DFT results

Compound & Case & Theory & Remark & log10 of the net rate per site in s⁻¹ at 150 °C, ignoring competing reactions & log10 of the net rate per site in s⁻¹ at 250 °C, ignoring competing reactions & log10 of the net rate per site in s⁻¹ at 350 °C, ignoring competing reactions \\
\hline
amorphous SiO$_2$ with 4.1 OH/nm² & reaction O-H* + HfCp(OMe)3 → O-Hf(C5H5)(OMe)2* + MeOH (HfCp(OMe)3 = (cyclopentadienyl)trimethoxohafnium) at a full inhibitor layer of (dimethylamino)trimethylsilane (bound by SiMe3(NMe2) + H* → SiC3H9* + C2H7N; 2.8 per nm²), 1.45 nm² surface unit cell, gas-phase pressure of 10 Pa & transition-state theory on ωB97M-V//r2SCAN+rVV10 & not checked against measurements; one patch of a glass that a learned potential made; the slab has a lower form; with estimated vibrations & -12.6 & -11.6 & -10.9 \\